When ordered Ge$_{0.5}$Si$_{0.5}$ (space group Pmma) is calculated with r2SCAN+rVV10, the ΔE$_f$ is 0.01 eV atom⁻¹.
When S$_5$Sc$_2$ (space group Fmmm) is calculated with r2SCAN+rVV10, the ρ is 2.51 g/cc, the E$_{compound}$ − E$_{competing}$ phases is 222 meV per atom, the cohesive energy of the solid is 4.76 eV atom⁻¹ and the D(E$_F$) is 0.06 per eV per atom.
When SrCo2NbN3 (space group Cmc21) is calculated with DFT (r2SCAN), the magnetization M is 0.00 μ_B/atom.
We ran DFT (r2SCAN) on HfMnZn$_2$ (space group P2$_1$) and found that its max. atomic moment is 3.93 μ_B, its net magnetization is 0.52 T, its abs(P(E$_F$)) is 37 % and its energy gain of the FM state over the most stable alternative spin configuration is 20 meV per magnetic atom.